Computed values

We ran r2SCAN+U on Na₃Co₅O₁₀ (space group Cm, no. 8) and found that its Co 3d orbital occupancy per atom is 7.1, its occupied Co 3d band centre relative to the VBM is -2.50 eV, its O 2p orbital occupancy per atom is 5.0 and its occupied O 2p band centre relative to the VBM is -3.07 eV.
We ran r2SCAN+U on K₂Mn₃(AsO₄)₃ (space group C2/c, no. 15) and found that its As 4p orbital occupancy per atom is 1.2, its occupied As 4p band center relative to the Fermi level is -6.08 eV, its O 2p orbital occupancy per atom is 5.1 and its occupied O 2p band center relative to the Fermi level is -3.83 eV.
We ran r²SCAN on Y₂Pt₃Zn (space group P6₃/mmc, no. 194) and found that its Y 4d orbital occupancy per atom is 2.2, its occupied Y 4d band center relative to the Fermi level is -2.99 eV, its Pt 5d orbital occupancy per atom is 9.0, its occupied Pt 5d band center relative to the Fermi level is -3.76 eV, its Zn 3d orbital occupancy per atom is 10 and its occupied Zn 3d band center relative to the Fermi level is -7.51 eV.
When Mg₃ZnAl (space group C2/m, no. 12) is calculated with r²SCAN, the Zn 3d orbital occupancy per atom is 10, the occupied Zn 3d band center relative to the Fermi level is -7.83 eV, the Al 3p orbital occupancy per atom is 3.4 and the occupied Al 3p band center relative to the Fermi level is -2.80 eV.